{"compound": "Sc₄Rh₈Zn₂CdGa", "space_group": "I4/mmm", "method": "r²SCAN", "remark": "doubtful", "formation energy referenced to the P4/mmm phases of Sc₂Rh₄ZnGa and Sc₂Rh₄ZnCd [meV/atom]": -4.000}